First-principles data

With DFT (PBEsol), we obtain for BaFeO6I in P312, #149 (remark: not the ground state) a theoretical E_gap (HOMO-LUMO) of 0.052 eV. With HSE03, we obtain for a (10-10)-oriented film of ScRuIn (about 11 Å thick (on the ordered crystal's own axes), with Ge for the outermost In) a N(E) within ~0.2 eV of E_F of 0.551 states/eV per atom. With DFT (PBEsol), we obtain for neutral aluminum on the antimony site (Al_Sb) (site 5 of 7) in In2Ga3Al2Sb7 in Imm2, #44 (28-atom cell) (remark: doubtful) a net μ_spin per cell of 0.156 μ_B and a largest atomic spin magnetic moment of 0.024 μ_B. Calculations on Hf3AuCu2Zn3 in P-62m, #189 with optB88-vdW (remark: doubtful: it includes the strain energy of another functional's geometry) yield a formation energy per atom of -0.31 eV/atom. With HSE03+SOC, we obtain for the (1 1 0) ScTaCo2Bi2 surface in Pmn2_1, #31 (7.7 Å film) an ionization potential (IP) of 3.90 eV. Calculations on germanium at the arsenic position (Ge_As) (4-fold site) in Mg4PbP2As2 in P4/mmm, #123 (1 in 8) with DFT (r2SCAN) yield a lattice parameter a of 4.390 Å, a c of 11.50 Å, a ⟨d_NN⟩ (dopant site, 4-fold coordination) of 3.191 Å and a per-atom volume change ΔV/V_0 of 0.165 %. With rigid-ion Morse (force field), we obtain for the (1 0 0) Ruddlesden-Popper Ba2SnO4 surface (6.2 Å film) a surface energy σ of 1.16 J/m^2. Calculations on silicon at the arsenic position (Si_As) (site 2 of 3) in ordered InAs0.375Sb0.625 in Cm, #8 (1 in 9) with DFT (r2SCAN) yield an energy of substitution of 1.52 eV. With PET-OMAD-S (machine-learned potential), we obtain for a neutral hydrogen interstitial (H_i) in HfTa4Nb2C7 in P-1, #2 (28-atom cell, from the pure elements) a ΔE_f of 1.41 eV. With r²SCAN+rVV10, we obtain for the (0 0 1) V4Al5 surface in I4/mmm, #139 (7.1 Å film) a surface energy σ of 2.07 J/m^2. Calculations on the (10-10) surface of LaPdIn in P-62m (6.6 Å film) with DFT (PBEsol) yield a surface energy σ of 1.18 J/m^2. With hybrid DFT (HSE06), we obtain for CsLaCdTe3 in Cmcm, #63 a theoretical widest gap in the density of states around E_F of 2.467 eV and a theoretical E_gap (HOMO-LUMO) of 2.467 eV. Calculations on Bi substituting for W in Nb4WC2N3 in P-6m2 (1 in 4) with r²SCAN+SOC yield an energy of substitution of 6.84 eV. Calculations on the (001) surface of LiO2 in Pbca (3.7 Å film) with DFT (r2SCAN) yield an electron affinity of 5.51 eV. With hybrid DFT (HSE06), we obtain for V substituting for Si in alpha-quartz SiO2 in P3221 (1 in 9) a lattice parameter a of 5.038 Å, a c of 5.499 Å, a ⟨d_NN⟩ (dopant site, 4-fold coordination) of 1.763 Å and a per-atom volume change ΔV/V_0 of 3.809 %. Calculations on the (1 0 0) Nb2WSi2 surface in P4/mbm, #127 (13.1 Å film) with DFT (r2SCAN) yield an electron work function of 4.44 eV. With rVV10, we obtain for a 2D sheet of Sn4PtS9Se in Cm, #8 (1 layer) (remark: doubtful) an ionization potential (IP) of 6.63 eV. With DFT (r2SCAN), we obtain for the (100) surface of ScNiSn in Pnma (9.9 Å film) a N(E) within ~0.2 eV of E_F of 0.487 states/eV per atom. Calculations on Ga2SeTe2 in Cc with DFT (PBEsol) (remark: without LO-TO splitting) yield an ω_max(Γ) of 266 cm⁻¹. Calculations on the (001) surface of InGaTe3 in P21/c (11.0 Å film) with hybrid DFT (HSE06) yield an ionization potential (IP) of 5.59 eV. Calculations on InGa2Te2Se in Cm, #8 with PET-MAD-S 1.6+D3(BJ) (machine-learned potential) (remark: without LO-TO splitting) yield an ω_max(Γ) of 288 cm⁻¹. Calculations on arsenic at the magnesium position (As_Mg) in akimotoite (MgSiO3) in R-3, #148 (1 in 8) with DFT (PBEsol) yield an energy of substitution of 8.27 eV. Calculations on H substituting for O (2-fold site) in Ba3As2O8 in R-3m (1 in 16) with DFT (PBEsol) (remark: doubtful: differences from other cells or methods may come from unequal k-meshes, smearings or other settings) yield a largest atomic spin magnetic moment of 0.173 μ_B. Calculations on NpRu2Si2 in I4/mmm, #139 with DFT (r2SCAN) yield a magnetization M of 0.74 μB per atom.